DFT results

a single In atom adsorbed at the B step edge (triangular microfacet) of Ag(111) was studied in r2SCAN+rVV10, where its energy at the step's foot relative to the terrace equals -0.582 eV.
a single Co adatom at a close-packed step of Ni(100) was studied in RPBE, where its energy at the step's foot relative to the terrace equals -0.337 eV.
Within RPBE, a stepped Al(100) surface with a single Au adatom at a close-packed step is found to have an energy at the step's foot relative to the terrace of -0.116 eV.
a stepped Mo(110) surface with a single Nb adatom at a close-packed step was studied in RPBE, where its energy at the step's foot relative to the terrace equals -0.721 eV.
Within RPBE, a stepped V(110) surface with a single Ta adatom at a close-packed step (remark: the adatom is metastable, as it's lower once it enters or rearranges the surface) is found to have an energy at the step's foot relative to the terrace of -1.070 eV.
a single Sn adatom at an A step (with a square microfacet) of Rh(111) was studied in r2SCAN+rVV10 (remark: the slab's magnetism may be an artefact), where its energy at the step's foot relative to the terrace equals -1.056 eV.
Within DFT-PBEsol, a single W atom adsorbed at the B step edge (triangular microfacet) of Zr(0001) (remark: the adatom is metastable, as it's lower once it enters or rearranges the surface) is found to have an energy at the step's foot relative to the terrace of -1.542 eV.
a single Mn adatom at an A step (with a square microfacet) of Hf(0001) was studied in RPBE (remark: functionals disagree on its spin; the slab's magnetism may be an artefact), where its energy at the step's foot relative to the terrace equals -0.552 eV.
a single Mg atom adsorbed at the B step edge (triangular microfacet) of Ti(0001) was studied in DFT-PBEsol, where its energy at the step's foot relative to the terrace equals -0.172 eV.
a single Sb adatom at an A step (with a square microfacet) of Au(111) was studied in RPBE, where its energy at the step's foot relative to the terrace equals -0.628 eV.
Within DFT-PBEsol, a stepped Pd(100) surface with a single Co adatom at a close-packed step is found to have an energy at the step's foot relative to the terrace of -0.392 eV.
a single Ni adatom at an A step (with a square microfacet) of Ir(111) was studied in r2SCAN+rVV10 (remark: functionals disagree on its spin), where its energy at the step's foot relative to the terrace equals -1.170 eV.
a single Ti adatom at an A step (with a square microfacet) of Pt(111) was studied in DFT-PBEsol, where its energy at the step's foot relative to the terrace equals -1.203 eV.
Within DFT-PBEsol, a single Sn adatom at an A step (with a square microfacet) of Os(0001) is found to have an energy at the step's foot relative to the terrace of -1.257 eV.